First-principles data

Within r2SCAN meta-GGA, Ir2Te3 [#60] is found to have a nearest neighbours (Ir–Te) of 2.62 Å.
Within r²SCAN+rVV10, La8NSe4S3 [R-3m] is found to have a nearest neighbours (La–N) of 2.69 Å, a nearest neighbours (La–S) of 2.89 Å and a nearest neighbours (La–Se) of 3.02 Å.
C9H6OS [Pc] was studied in r²SCAN+rVV10, where its nearest neighbours (C–H) equals 1.08 Å, its nearest neighbours (C–O) equals 1.23 Å, its nearest neighbours (C–C) equals 1.36 Å and its nearest neighbours (C–S) equals 1.74 Å.
ScMgAu4Al2 [#166] was studied in r2SCAN meta-GGA, where its nearest neighbours (Mg–Au) equals 2.73 Å, its nearest neighbours (Au–Al) equals 2.75 Å and its nearest neighbours (Sc–Au) equals 2.84 Å.
Y2Pt3AuSn4 [#115] was studied in r2SCAN meta-GGA, where its nearest neighbours (Pt–Sn) equals 2.56 Å, its nearest neighbours (Au–Sn) equals 2.69 Å and its nearest neighbours (Y–Sn) equals 3.36 Å.
Within r2SCAN meta-GGA, RaSrCu3AmO7 [Pmm2] is found to have a nearest neighbours (Cu–O) of 1.84 Å, a nearest neighbours (Am–O) of 2.39 Å, a nearest neighbours (Sr–O) of 2.68 Å and a nearest neighbours (Ra–O) of 2.75 Å.
Within r²SCAN+rVV10, ordered Cs0.5Rb1.5S [#115] is found to have a nearest neighbours (Rb–S) of 3.35 Å and a nearest neighbours (Cs–S) of 3.42 Å.
Within r²SCAN+rVV10, K2HgGeSe4 [I-42m] is found to have a nearest neighbours (Ge–Se) of 2.38 Å, a nearest neighbours (Hg–Se) of 2.71 Å and a nearest neighbours (K–Se) of 3.31 Å.
Within r²SCAN+rVV10, CH10AlFN2O6P2 [#63] is found to have a nearest neighbours (N–H) of 1.03 Å, a nearest neighbours (H–C) of 1.09 Å, a nearest neighbours (P–O) of 1.50 Å, a nearest neighbours (Al–O) of 1.87 Å and a nearest neighbours (Al–F) of 1.88 Å.
Within r2SCAN meta-GGA, Ta2WMo6 [#12] is found to have a nearest neighbours (Mo–Mo) of 2.73 Å, a nearest neighbours (Ta–Mo) of 2.74 Å and a nearest neighbours (W–Mo) of 2.74 Å.
3R-calcium digermanide was studied in r2SCAN meta-GGA, where its nearest neighbours (Ge–Ge) equals 2.54 Å and its nearest neighbours (Ca–Ge) equals 3.09 Å.
Within r²SCAN+U, NaSrFeF6 [#19] is found to have a nearest neighbours (Fe–F) of 1.93 Å, a nearest neighbours (Na–F) of 2.22 Å and a nearest neighbours (Sr–F) of 2.39 Å.
K2AgRhCl6 [#164] was studied in r²SCAN+rVV10, where its nearest neighbours (Rh–Cl) equals 2.36 Å, its nearest neighbours (Ag–Cl) equals 2.71 Å and its nearest neighbours (K–Cl) equals 3.24 Å.
ScCo2B6 [#71] was studied in r2SCAN meta-GGA, where its nearest neighbours (B–B) equals 1.69 Å, its nearest neighbours (Co–B) equals 1.99 Å and its nearest neighbours (Sc–B) equals 2.52 Å.
Within r2SCAN meta-GGA, MnP-type rhodium silicide is found to have a nearest neighbours (Rh–Si) of 2.41 Å.
Mn2Co4Zn2C [#139] was studied in r2SCAN meta-GGA, where its nearest neighbours (Co–C) equals 1.91 Å, its nearest neighbours (Mn–C) equals 1.93 Å and its nearest neighbours (Co–Zn) equals 2.58 Å.
C6H18O6P3RuS6 [#15] was studied in r²SCAN+rVV10, where its nearest neighbours (H–C) equals 1.09 Å, its nearest neighbours (C–O) equals 1.44 Å, its nearest neighbours (P–O) equals 1.58 Å, its nearest neighbours (P–S) equals 1.99 Å and its nearest neighbours (Ru–S) equals 2.37 Å.
La2FeIr2 [#71] was studied in r2SCAN meta-GGA, where its nearest neighbours (Fe–Ir) equals 2.54 Å and its nearest neighbours (La–Ir) equals 3.07 Å.
Pd3Cu [#44] was studied in r2SCAN meta-GGA, where its nearest neighbours (Pd–Cu) equals 2.68 Å.
Within r²SCAN+U, AgCr3O9 [C2221] is found to have a nearest neighbours (Cr–O) of 1.58 Å and a nearest neighbours (Ag–O) of 2.28 Å.
Within r2SCAN meta-GGA, Y3Ir2Ge4 [#12] is found to have a nearest neighbours (Ge–Ge) of 2.45 Å, a nearest neighbours (Ir–Ge) of 2.49 Å and a nearest neighbours (Y–Ge) of 2.93 Å.
BaLaPt2 [#123] was studied in r2SCAN meta-GGA, where its nearest neighbours (La–Pt) equals 3.07 Å and its nearest neighbours (Ba–Pt) equals 3.44 Å.
TlV3S5 [#12] was studied in r2SCAN meta-GGA, where its nearest neighbours (V–S) equals 2.29 Å and its nearest neighbours (Tl–S) equals 3.07 Å.
Within r2SCAN meta-GGA, Sc14ZrTi [Amm2] is found to have a nearest neighbours (Sc–Ti) of 3.14 Å, a nearest neighbours (Sc–Sc) of 3.16 Å and a nearest neighbours (Sc–Zr) of 3.16 Å.
Within r²SCAN+rVV10, ZnN4H8Cl2 [#12] is found to have a nearest neighbours (N–H) of 1.02 Å, a nearest neighbours (Zn–N) of 2.15 Å and a nearest neighbours (H–Cl) of 2.39 Å.
Within r2SCAN meta-GGA, Zn2InAl2 [#139] is found to have a nearest neighbours (Zn–Zn) of 2.42 Å, a nearest neighbours (Zn–Al) of 2.60 Å and a nearest neighbours (Zn–In) of 3.06 Å.
Within r²SCAN+U, MnW3(PO4)6 [R3] is found to have a nearest neighbours (P–O) of 1.47 Å, a nearest neighbours (W–O) of 1.89 Å and a nearest neighbours (Mn–O) of 2.11 Å.
CaLaPdGa [Amm2] was studied in r2SCAN meta-GGA, where its nearest neighbours (Pd–Ga) equals 2.70 Å, its nearest neighbours (Ca–Ga) equals 3.10 Å and its nearest neighbours (La–Pd) equals 3.12 Å.
Within r2SCAN meta-GGA, Ca3YPt8 [#160] is found to have a nearest neighbours (Pt–Pt) of 2.69 Å, a nearest neighbours (Ca–Pt) of 3.13 Å and a nearest neighbours (Y–Pt) of 3.14 Å.
Within r2SCAN meta-GGA, CaBi(BF4)F6 [#14] is found to have a nearest neighbours (B–F) of 1.40 Å, a nearest neighbours (Bi–F) of 1.97 Å and a nearest neighbours (Ca–F) of 2.30 Å.
Ru4Rh2Pt3 [C2/m] was studied in r2SCAN meta-GGA, where its nearest neighbours (Ru–Ru) equals 2.58 Å, its nearest neighbours (Ru–Rh) equals 2.61 Å and its nearest neighbours (Pt–Pt) equals 2.71 Å.
C14H14FNO2 [#2] was studied in r²SCAN+rVV10, where its nearest neighbours (C–H) equals 1.08 Å, its nearest neighbours (C–O) equals 1.21 Å, its nearest neighbours (C–F) equals 1.34 Å, its nearest neighbours (C–C) equals 1.38 Å and its nearest neighbours (C–N) equals 1.40 Å.